Simulation summary

We ran r²SCAN on magnesium manganese telluride (Mg₃MnTe₄) (P3̄m1) (temperature: 300, grain: 50) and found that its share of the heat-carrying phonons' scattering that is by four-phonon collisions at 300 K by the Boltzmann equation in r2SCAN is 10.5 %, its free path beyond which half of the heat is carried at 300 K by the Boltzmann equation in r2SCAN is 8.7 nm and its share of the lattice thermal conductivity in r2SCAN at 300 K that is left in grains of 50 nm is 75.8 %. When hafnium telluride (Hf₃Te) (Pm3̄m) is calculated with r²SCAN, the volume is 21 Å³ per atom. We ran isotropic Eliashberg theory in r2SCAN on Hf4Zr3N8 (C2/m) and found that its superconducting temperature by isotropic Eliashberg theory is 3.2 K. When Ba₃Ga₄ intermetallic (Immm) is calculated with r2SCAN+rVV10, the shear modulus is 14 GPa and the Young's modulus is 35 GPa.